| formula | system | method | remark | result |
|---|---|---|---|---|
| I adsorbed on clean Cu(111), coverage 9.1 nm⁻² | reaction HI(g) → I(surface) + 1/2 H2(g), 0.66 nm² cell | RPBE//r²SCAN+rVV10 | r2SCAN+rVV10 missed its lab check; a rebuilt layer, which a real surface needn't reach | mean reaction energy (from zero up to this coverage) -0.63 eV |
| rearranged form of fluorinated β-Ga2O3(010), with terminal F and bridging F, after replacing 2.2 O per nm² by 2 F each | reaction O(surface) + F2(g) → 2 F(surface) + 1/2 O2(g), 1.37 nm² cell | rev-vdW-DF2//r²SCAN+rVV10 | not checked against measurements; a rebuilt layer, which a real surface needn't reach | mean reaction energy (from zero up to this coverage) -3.78 eV |
| 4H-SiC(0001), with one H on each top Si atom, after adsorbing 6.1 H per nm² | reaction H(g) → H(surface), 0.98 nm² cell | r²SCAN+rVV10 | this method missed its lab check on metals; a rebuilt layer, which a real surface needn't reach; on the hexagonally stacked one of this polytype's two terraces | mean reaction energy (from zero up to this coverage) -2.14 eV |
| TiN(111), with a full layer of O in the places of the next N, after adsorbing 9.7 Cl per nm² | reaction HCl(g) → Cl(surface) + 1/2 H2(g), 0.93 nm² cell | rev-vdW-DF2//r²SCAN+rVV10 | not checked against measurements; a rebuilt layer, which a real surface needn't reach | mean reaction energy (from zero up to this coverage) -0.46 eV |
| single-layer MoS2 with 11.5 adsorbed H atoms per nm² | reaction 1/2 H2(g) → H(surface), 1.40 nm² cell | RPBE//r²SCAN+rVV10 | not checked against measurements; a rebuilt layer, which a real surface needn't reach | mean reaction energy (from zero up to this coverage) 0.97 eV; mean reaction energy (from 8.6 per nm² up to this coverage) 0.92 eV |
| silicon (100)-(2×1) with a single hydrogen on each dimer atom, after 0.8 H per nm² are replaced by fluorine | reaction H(surface) + 1/2 F2(g) → F(surface) + 1/2 H2(g), 1.18 nm² cell | HSE06//r²SCAN+rVV10 | r2SCAN+rVV10 missed its lab check on metals | mean reaction energy (from zero up to this coverage) -3.74 eV |
| Ir(111), with a quarter layer of O in fcc hollows (2×2), after adsorbing 15.7 Cl per nm² | reaction Cl(g) → Cl(surface), 1.02 nm² cell | r²SCAN+rVV10 | this method missed its lab check; a rebuilt layer, which a real surface needn't reach | mean reaction energy (from zero up to this coverage) -2.27 eV |
| rearranged hydroxyl-terminated (OH) hexagonal La2O3(0001) slab in which Br atoms replace 7.5 OH groups per nm² | reaction OH(surface) + HBr(g) → Br(surface) + H2O(g), 1.20 nm² cell | r²SCAN+rVV10 | not checked against measurements; a rebuilt layer, which a real surface needn't reach | mean reaction energy (from zero up to this coverage) -0.82 eV; mean reaction energy (from 5.0 per nm² up to this coverage) -0.59 eV |
| F adsorbed on clean Mo(110), coverage 4.8 nm⁻² | reaction HF(g) → F(surface) + 1/2 H2(g), 0.84 nm² cell | rev-vdW-DF2//r²SCAN+rVV10 | r2SCAN+rVV10 missed its lab check | mean reaction energy (from zero up to this coverage) -1.36 eV |
| initially unpassivated RuAl(110) with hydrogen adsorbed to an areal density of 12.0 atoms/nm² | reaction H(g) → H(surface), 1.00 nm² cell | r²SCAN+rVV10 | this method missed its lab check; r2SCAN+rVV10's magnetism here may be an artefact | mean reaction energy (from zero up to this coverage) -3.05 eV |
| initially bare Si0.5Ge0.5(100), with buckled dimers (p(2×2)), after adsorbing 4.9 Br per nm² | reaction Br(g) → Br(surface), 1.23 nm² cell | HSE06//r²SCAN+rVV10 | r2SCAN+rVV10 missed its lab check on metals; one random arrangement of the alloy | mean reaction energy (from zero up to this coverage) -3.15 eV |
| H adsorbed on clean Al(100), coverage 12.6 nm⁻² | reaction H(g) → H(surface), 1.27 nm² cell | rev-vdW-DF2//r²SCAN+rVV10 | r2SCAN+rVV10 missed its lab check | mean reaction energy (from zero up to this coverage) -2.42 eV |
| α-cristobalite SiO2(101) featuring 4.9 non-geminal silanols per nm², after F-for-OH exchange of 1.2 per nm² | reaction OH(surface) + 1/2 F2(g) → F(surface) + 1/2 O2(g) + 1/2 H2(g), 1.63 nm² cell | RPBE//r²SCAN+rVV10 | not checked against measurements | mean reaction energy (from zero up to this coverage) -0.76 eV |
| rearranged form of fluorinated rutile TiO2(110), with terminal F and bridging F, after replacing 3.5 O per nm² by 2 F each | reaction O(surface) + 2 HF(g) → 2 F(surface) + H2O(g), 1.15 nm² cell | HSE06//r²SCAN+rVV10 | not checked against measurements; a rebuilt layer, which a real surface needn't reach; sensitive to the slab's thickness | mean reaction energy (from zero up to this coverage) -0.81 eV; mean reaction energy (from 2.6 per nm² up to this coverage) -0.56 eV |
| initially unpassivated NiAl(110) with oxygen adsorbed to an areal density of 17.3 atoms/nm² | reaction 1/2 O2(g) → O(surface), 0.92 nm² cell | rev-vdW-DF2//r²SCAN+rVV10 | r2SCAN+rVV10 missed its lab check; a rebuilt layer, which a real surface needn't reach; r2SCAN+rVV10's magnetism here may be an artefact | mean reaction energy (from zero up to this coverage) -4.07 eV; mean reaction energy (from 13.0 per nm² up to this coverage) -4.47 eV |
| hydroxylated α-Al2O3(0001) (15.3 nm⁻² bridging OH) with 4.4 nm⁻² adsorbed HCl | reaction HCl(g) → HCl(surface, split or whole), 1.37 nm² cell | RPBE//r²SCAN+rVV10 | not checked against measurements | mean reaction energy (from zero up to this coverage) -0.26 eV; mean reaction energy (from 2.9 per nm² up to this coverage) -0.15 eV |
| hydroxylated bixbyite In2O3(111) surface bearing 3.4 bridging OH/nm², after 2.3 OH/nm² were substituted by Br | reaction OH(surface) + HBr(g) → Br(surface) + H2O(g), 1.78 nm² cell | HSE06//r²SCAN+rVV10 | not checked against measurements | mean reaction energy (from zero up to this coverage) -1.08 eV; mean reaction energy (from 1.1 per nm² up to this coverage) -0.91 eV |
| initially clean AlN(10-10) with 3.2 nm⁻² of N replaced, each by 3 Cl | reaction N(surface) + 3 HCl(g) → 3 Cl(surface) + NH3(g), 0.93 nm² cell | RPBE//r²SCAN+rVV10 | not checked against measurements | mean reaction energy (from zero up to this coverage) -3.05 eV; mean reaction energy (from 2.2 per nm² up to this coverage) -1.27 eV |
| Br adsorbed on clean Ag(100), coverage 3.0 nm⁻² | reaction HBr(g) → Br(surface) + 1/2 H2(g), 1.33 nm² cell | RPBE//r²SCAN+rVV10 | r2SCAN+rVV10 missed its lab check | mean reaction energy (from zero up to this coverage) -0.83 eV |
| initially unpassivated InP(110) with hydrogen adsorbed to an areal density of 2.7 atoms/nm² | reaction 1/2 H2(g) → H(surface), 1.47 nm² cell | (RPA+rSE)@PBEsol//r²SCAN+rVV10 | r2SCAN+rVV10 missed its lab check on metals | mean reaction energy (from zero up to this coverage) -0.11 eV |
| H adsorbed on clean Pd(111), coverage 5.1 nm⁻² | reaction 1/2 H2(g) → H(surface), 0.79 nm² cell | r²SCAN+rVV10 | this method missed its lab check; its electronic state is in doubt; r2SCAN+rVV10's magnetism here may be an artefact | mean reaction energy (from zero up to this coverage) -0.63 eV; mean reaction energy (from 3.8 per nm² up to this coverage) -0.63 eV |
| H adsorbed on clean Ni(100), coverage 4.2 nm⁻² | reaction 1/2 H2(g) → H(surface), 0.96 nm² cell | r²SCAN+rVV10 | this method missed its lab check; a rebuilt layer, which a real surface needn't reach | mean reaction energy (from zero up to this coverage) -0.62 eV; mean reaction energy (from 1.0 per nm² up to this coverage) -0.62 eV |
| GaN(0001) surface precovered with 3/4 ML OH and 1/4 ML H2O atop Ga, with 7.6 HCl per nm² then adsorbed | reaction HCl(g) → HCl(surface, split or whole), 1.05 nm² cell | rev-vdW-DF2//r²SCAN+rVV10 | not checked against measurements; a rebuilt layer, which a real surface needn't reach; the polar slab has an unscreened field; the starting surface has a lower form | mean reaction energy (from zero up to this coverage) -0.96 eV; mean reaction energy (from 5.7 per nm² up to this coverage) -0.07 eV |
| initially clean monoclinic ZrO2(-111) with 6.8 HF per nm² adsorbed | reaction HF(g) → HF(surface, split or whole), 1.33 nm² cell | r²SCAN+rVV10 | not checked against measurements; a rebuilt layer, which a real surface needn't reach | mean reaction energy (from zero up to this coverage) -1.84 eV; mean reaction energy (from 5.3 per nm² up to this coverage) -1.65 eV |
| Cl adsorbed on clean Ru(0001), coverage 15.9 nm⁻² | reaction 1/2 Cl2(g) → Cl(surface), 0.76 nm² cell | rev-vdW-DF2//r²SCAN+rVV10 | r2SCAN+rVV10 missed its lab check; a rebuilt layer, which a real surface needn't reach | mean reaction energy (from zero up to this coverage) -1.40 eV; mean reaction energy (from 11.9 per nm² up to this coverage) -0.09 eV |
| fluorinated ZnO(10-10) (wurtzite, rearranged, with F) following O → 2 F substitution at 0.7 sites/nm² | reaction O(surface) + F2(g) → 2 F(surface) + 1/2 O2(g), 1.34 nm² cell | HSE06//r²SCAN+rVV10 | not checked against measurements; a rebuilt layer, which a real surface needn't reach | mean reaction energy (from zero up to this coverage) -4.50 eV |
| initially bare Pt(111), after adsorbing 30.0 H per nm² | reaction 1/2 H2(g) → H(surface), 0.80 nm² cell | rev-vdW-DF2//r²SCAN+rVV10 | r2SCAN+rVV10 missed its lab check; a rebuilt layer, which a real surface needn't reach; r2SCAN+rVV10's magnetism here may be an artefact | mean reaction energy (from zero up to this coverage) -0.18 eV; mean reaction energy (from 22.5 per nm² up to this coverage) 0.10 eV |
| restructured surface of fluorine-containing amorphous HfO2 following exchange of 5.0 oxygen atoms per nm² for 2 F apiece | reaction O(surface) + F2(g) → 2 F(surface) + 1/2 O2(g), 1.20 nm² cell | r²SCAN+rVV10 | not checked against measurements; a rebuilt layer, which a real surface needn't reach; one patch of a glass that a learned potential made | mean reaction energy (from zero up to this coverage) -4.72 eV |
| (010)-oriented NiSi (Pnma axes, b shortest) with 28.3 hydrogen atoms per square nanometer adsorbed on its previously bare surface | reaction H(g) → H(surface), 1.13 nm² cell | rev-vdW-DF2//r²SCAN+rVV10 | not checked against measurements; a rebuilt layer, which a real surface needn't reach; the starting surface has a lower form | mean reaction energy (from zero up to this coverage) -2.51 eV |
| rearranged variant of OH/a-InGaZnO4 after 1.7 F-for-OH substitutions per nm² | reaction OH(surface) + HF(g) → F(surface) + H2O(g), 1.16 nm² cell | HSE06//r²SCAN+rVV10 | not checked against measurements; one patch of a glass that a learned potential made | mean reaction energy (from zero up to this coverage) -0.42 eV; mean reaction energy (from 0.9 per nm² up to this coverage) -0.39 eV |
| surface-fluorinated MgO(111) with an initial bridging F density of 13.1 nm⁻² and 2 additional F in place of each of 1.1 O per nm² | reaction O(surface) + F2(g) → 2 F(surface) + 1/2 O2(g), 0.92 nm² cell | HSE06//r²SCAN+rVV10 | not checked against measurements; a rebuilt layer, which a real surface needn't reach | mean reaction energy (from zero up to this coverage) -3.37 eV |